DFT results

At the PBEsol level, Sc8Li3Mg [Cm] (remark: doubtful: the cell and its end members may not have kept one structure) shows a mixing enthalpy with respect to Cmcm Sc2Mg and Cmcm Sc2Li of 3.906 meV per atom.